DFT results

Within DD-PBE0 on HSE06 geometries, the V_O-Si_La associate in hexagonal La₂O₃ (P-3m1) (charge +2, spin 1/2, on the O site with 6 La at a mean 2.73 Å, about Cs symmetry, nucleus: La with 7 O at 2.35 to 2.85 Å, 3.81 Å from the atom with the most spin, mean of 2 alike) (remark: the isotropic part lacks core polarization) is found to have a ¹³⁹La Fermi contact hyperfine coupling of 15.0 MHz and an anisotropic ¹³⁹La hyperfine coupling constant b (A∥ = a + 2b) of 0.22 MHz. The reaction LaBr* + 2 Cl* → La vacancy + LaCl2Br(g) at a top La atom (originally bonded to 8 Cl) on LaCl₃(10-10) facet (1.96 nm² supercell) was studied in r2SCAN+rVV10 (remark: not checked against measurements), where its etch product desorption energy equals 4.96 eV. Within HSE06//r2SCAN+rVV10, HCl/hydroxylated m-ZrO₂(001), θ(HCl) = 0.9 nm⁻², bridging OH before adsorption 7.5 nm⁻² (1.07 nm² supercell) is found to have a valence band maximum of the slab's upper half relative to vacuum of -7.63 eV and a lowest unoccupied state in the upper half of the slab, referenced to the vacuum level of -2.42 eV. MoF6 adsorbed on amorphous HfO2 with 6.7 F per nm² (coverage 0.84 per nm², intact) was studied in rev-vdW-DF2//r2SCAN+rVV10 (remark: not checked against measurements; one small patch, and a learned potential made the glass; the surface is metastable, as it has a lower form; a bond of the surface opens), where its binding energy to the surface (negative if bound) equals -1.06 eV.